LAK on r2SCAN geometries predicts that an O atom (bonded to 1 In, 1 Ga and 1 Zn; 3.02 Å from the defect) at interstitial H (charge +1; as a hydroxyl; nearest metals Ga at 2.5 Å, In at 2.6 Å, In at 2.8 Å, Zn at 2.8 Å and Ga at 2.8 Å) in amorphous InGaZnO4 (a-InGaZnO4) (remark: such values missed their lab check; a learned potential made the glass) has a quadrupole coupling C_Q of ¹⁷O of 4.00 MHz.